Formula	Symmetry	System	experiment	Theory	Computed band gap [eV]
ErAgTe2	P-421m	-	-	r2SCAN	0.00
ordered Ga2BiSe0.5S0.5	I-4m2	-	-	rev-vdW-DF2	0.00
Ti2MnFeIr2Al2	P-4m2	lattice parameters set to Hf2MnFeIr2Al2 values	-	rVV10	0.00
Cd5ZnS2Te4	Cm	ε_biax = -1.5% in the (001) plane	-	LDA	0.29
Ti4RuFe3	I4/mmm	P = 6 GPa	-	r2SCAN	0.00
Mg3Nb2O8	C2/m	-3% strain along [100], no Poisson relaxation	-	HSE06	5.90
CoCuO4	I41md	P = 12 GPa	-	r2SCAN	0.00
ZrTeSe	P-3m1	on the lattice of PdTeSe	-	HSE06+D3(BJ)	0.00
CS2	P42/mnm	-	-	r2SCAN+rVV10	3.09
CrRh4NiZn2	P4/mmm	-	-	PBEsol+DMFT	0.00
ordered Ta1.5Nb0.5Ru	Pm	-	-	r2SCAN+SOC	0.00
BaCaTaNbO6	F-43m	on the lattice of BaSrTaNbO6	-	rSCAN	0.00
paraguanajuatite (Bi2Se3)	-	uniaxial [1-100] strain of -1.5%	unstrained Bi2Se3 (tetradymite, R-3m): band gap = 0.27 eV (298 K)	revM11	5.40
Au6Al	R-3	-	-	PBEsol	0.00
B4P3As	P3m1	-	-	HSE06	1.74
B-Ta2O5	-	uniaxial [100] strain of -3%	unstrained Ta2O5 (phase not stated): band gap = 3.9 eV	GW (G0W0@r2SCAN)	4.93
VNi7Ge2	I4/mmm	P = 6 GPa	-	AM05	0.00
C7H4NiO2S7	C2/c	-	-	DSH	1.17
CaAg2C2O6	P-3	-	-	HSE06	3.96
AsTaO4	Cmc21	-	-	PBEsol	2.83
TiMo2TaSi4	Pmm2	ε_biax = +1.2% in the (100) plane	-	vdW-DF3-opt1	0.00
KScSSe	R3m	-	-	DD-PBE0	2.55
TaMo7	Immm	-	-	PBEsol	0.00
HfFe2Pd9	P4/mmm	ε_biax = +1% in the (110) plane	-	HSE12s	0.00
Fe3Co	Immm	+4.5% biaxial (010) strain at constant perpendicular cell length	-	r2SCAN	0.00
ordered Hf3Zr0.5Ti0.5N	P4/mmm	P4/mmm ordering, 33% unlike pairs	-	HSE03	0.00
MgC2	P42/mnm	ε_biax = -0.8% in the (001) plane	-	DD-RSH-CAM	4.74
SnTe2	Pa-3	ε_biax = +3% in the (111) plane	-	BLYP	0.00
PtNi4	I4/m	+2.4% biaxial (001) strain at constant perpendicular cell length	-	LDA	0.00
SrCo3O4	Cmmm	-	-	r2SCAN-L	0.00
IrAg2CuAl4	P3m1	+1.5% biaxial strain in the (0001) plane, other dimensions held	-	HSE06	0.00
BaNb7O9	P4/mmm	-	-	HSE06	0.00